crystal, space group, theory, lattice parameter a [Å], unit-cell parameter b [Å], c-axis length [Å], crystal density [g/cm^3], nearest-neighbor distance averaged over all atoms [Å]
orthorhombic AlNbO4, Cmcm, HSE06, 5.632, 8.575, 5.863, 4.314, 1.839